TiZrN (Pmmn, #59), point defect He_i / DFT (r2SCAN) / He–host binding energy for a single guest atom -2.39 eV / partial atomic volume of a single added He atom 4.3 Å³ / change in total magnetization of the cell upon insertion of one He atom 0.00 μ_B
IrO3 (R-3c, #167), point defect He_i / DFT (r2SCAN) / He–host binding energy for a single guest atom -1.61 eV / partial atomic volume of a single added He atom 9.0 Å³ / change in total magnetization of the cell upon insertion of one He atom 0.00 μ_B
ZnRuO4 (P2/c), interstitial He / DFT (r2SCAN) / He–host binding energy for a single guest atom -1.31 eV / partial atomic volume of a single added He atom 3.9 Å³ / change in total magnetization of the cell upon insertion of one He atom 0.00 μ_B
Al3Zr3C5 (P63/mmc, #194), point defect He_i / DFT (r2SCAN) / He–host binding energy for a single guest atom -2.06 eV / partial atomic volume of a single added He atom 3.3 Å³ / change in total magnetization of the cell upon insertion of one He atom 0.00 μ_B
ScSi3 (Cmcm), interstitial He / DFT (r2SCAN) / He–host binding energy for a single guest atom -2.13 eV / partial atomic volume of a single added He atom 11.9 Å³ / change in total magnetization of the cell upon insertion of one He atom 0.00 μ_B
B1 VC, point defect He_i / DFT (r2SCAN) / He–host binding energy for a single guest atom -6.46 eV / partial atomic volume of a single added He atom 9.1 Å³ / change in total magnetization of the cell upon insertion of one He atom 0.00 μ_B
InTe5 (Cm, #8), point defect He_i / r2SCAN+rVV10 / He–host binding energy for a single guest atom -0.74 eV / partial atomic volume of a single added He atom 10.1 Å³ / change in total magnetization of the cell upon insertion of one He atom 0.00 μ_B
In3Te2 (R-3m, #166), point defect He_i / DFT (r2SCAN) / He–host binding energy for a single guest atom -0.82 eV / partial atomic volume of a single added He atom 13.1 Å³ / change in total magnetization of the cell upon insertion of one He atom 0.00 μ_B
SnAg5Mg2 (Pbam, #55), point defect He_i / DFT (r2SCAN) / He–host binding energy for a single guest atom -2.38 eV / partial atomic volume of a single added He atom 14.0 Å³ / change in total magnetization of the cell upon insertion of one He atom 0.00 μ_B
NbZr3C4 (R-3m, #166), point defect He_i / DFT (r2SCAN) / He–host binding energy for a single guest atom -4.33 eV / partial atomic volume of a single added He atom 4.9 Å³ / change in total magnetization of the cell upon insertion of one He atom 0.00 μ_B
V8C7 (P4332), interstitial He / DFT (r2SCAN) / He–host binding energy for a single guest atom -2.92 eV / partial atomic volume of a single added He atom 5.9 Å³ / change in total magnetization of the cell upon insertion of one He atom 0.00 μ_B
Hf2Al4C5 (R-3m), interstitial He / DFT (r2SCAN) / He–host binding energy for a single guest atom -1.95 eV / partial atomic volume of a single added He atom 3.1 Å³ / change in total magnetization of the cell upon insertion of one He atom 0.00 μ_B